At the optB88-vdW//rev-vdW-DF2 level, the surface reaction C5H4(C2H5)* + O* → cyclo[C(CHCH3)CHCHCHCH]* + OH* on the (111) facet of Rh (remark: not checked against measurements) shows a reaction energy with each species adsorbed separately of -0.14 eV.

According to rev-vdW-DF2, the dissociation of adsorbed BHN(CH3)2 into adsorbed BN(CH3)2 and H on Mo(111) (remark: not checked against measurements) has a reaction energy with each species adsorbed separately of -0.13 eV.

At the r2SCAN+rVV10//rev-vdW-DF2 level, the reaction CH2CH* → C2H2* + H* on Ru(0001) (remark: not checked against measurements) shows a reaction energy with each species adsorbed separately of -0.59 eV.

At the rev-vdW-DF2 level, the reaction Ti(NH)I3* → TiNI3* + H* on N/Ti-terminated TiN(100) (remark: this method puts whole depositions too far uphill) shows a reaction energy with each species adsorbed separately of 1.00 eV.

According to HSE06-D3(BJ)//r2SCAN+rVV10, the reaction [CH3O3S]* + HfCl4 → Cl* + [CH3O3S]HfCl3 at a full inhibitor layer of methanesulfonic acid (bound by MeSO3H + OH* → CH3SO3* + H2O; 3.4 per nm²), less one molecule per cell, on amorphous SiO2 with 4.1×10¹⁴ OH/cm² (1.45 nm² supercell) (remark: not checked against measurements; one patch of a glass that a learned potential made; the slab has a lower form) has a reaction energy to the adsorbed products, relative to the separated reactants of -0.80 eV.

According to RPBE//rev-vdW-DF2, the reaction PO* → O* + P* on Si-terminated Mo3Si(110) (remark: not checked against measurements) has a reaction energy with each species adsorbed separately of -0.69 eV.

According to ωB97M-V//r2SCAN+rVV10, the reaction [C2H5S]* + HfCl4 → Cl* + [C2H5S]HfCl3 at a full inhibitor layer of ethanethiol (bound by EtSH + OH* → C2H5S* + H2O; 3.3 per nm²) on amorphous HfO2 with 6.7 OH per nm² (1.19 nm² cell) (remark: not checked against measurements; one patch of a glass that a learned potential made) has a ΔEr for non-interacting reactants going to non-interacting products of 0.13 eV.

According to optB88-vdW//rev-vdW-DF2, the reaction ZrCpCl2* → ZrCl2* + (Cp)* on Si-terminated ZrSi2(021) (axes c < a < b) (remark: this method puts whole depositions too far uphill) has a reaction energy with each species adsorbed separately of 1.12 eV.

At the rev-vdW-DF2 level, the reaction Mo(CH3NCH2)(N(CH3)2)* → Mo(N(CH3)2)* + CH3NCH2* on Si-terminated tetragonal MoSi2(112) (remark: this method puts whole depositions too far uphill) shows a reaction energy with each species adsorbed separately of 0.50 eV.

According to RPBE//rev-vdW-DF2, the dissociation of adsorbed CH2C(N)CHO into adsorbed CH2C(N)CO and H on Cu(111) (remark: not checked against measurements) has a reaction energy with each species adsorbed separately of 0.88 eV.

According to rev-vdW-DF2 on r2SCAN+rVV10 geometries, the reaction Si-O + HCl → Si-Cl + H-O of one molecule with one Si-O bond in Si36O75H6 model of amorphous SiO2 with a 1:6 OH-to-Si ratio (site selected for a low-lying product state, Si–O distance 1.61 Å, first shell of 4 O for the attacked Si and 2 Si for the leaving O, Si–O–Si = 141°) (remark: the same calculation in r2SCAN+rVV10 missed its lab check on reaction energies; the glass is a bond-switching model) has an energy of the product minus that of the free molecule plus the empty glass of -0.28 eV.

According to r2SCAN+rVV10//rev-vdW-DF2, the reaction C2H2* → 2 CH* on Ir(111) precovered with 7.8 CH per nm² (1.03 nm² cell) (remark: not checked against measurements) has a reaction energy with each species adsorbed separately of -0.17 eV.

At the rev-vdW-DF2 level, the reaction CoCp(CO)2* + H* → Co(CO)2* + CpH* on Co/Si-terminated CoSi2(110) (remark: this method puts whole depositions too far uphill) shows a reaction energy with each species adsorbed separately of -0.83 eV.

At the ωB97M-V//r2SCAN+rVV10 level, the reaction Si-H* + Ge2H6 → Si-GeH2(GeH3)* + H2 on H-terminated Si0.5Ge0.5(100)-(2×1) (one H per dimer atom) (1.22 nm² supercell) (remark: not checked against measurements; one random arrangement of the alloy) shows a reaction energy to the adsorbed products, relative to the separated reactants of -0.54 eV, a ΔEr for non-interacting reactants going to non-interacting products of -0.47 eV and a desorption energy E_des of the gas-phase product of 0.08 eV.

At the optB88-vdW//r2SCAN+rVV10 level, the reaction Hf(NEtMe)4 → C12H31HfN4* + H* (by C-H scission; Hf(NEtMe)4 = tetrakis(ethylmethylamido)hafnium) on W(110) (clean surface) (1.13 nm² supercell) (remark: not checked against measurements) shows a reaction energy to the adsorbed products, relative to the separated reactants of -3.85 eV.

At the r2SCAN+rVV10//rev-vdW-DF2 level, the surface reaction Al(N(CH3)2)(CH3O)(ads) → Al(CH3O)(ads) + N(CH3)2(ads) on the Al termination of Al3Ta(110) (remark: this method puts whole depositions too far uphill) shows a reaction energy with each species adsorbed separately of 0.57 eV.